DFT results

CdTe, (110) slab, around 12 angstroms thick, outermost tellurium swapped out for sulfur / PBEsol+D3(BJ) / ionization potential 5.52 eV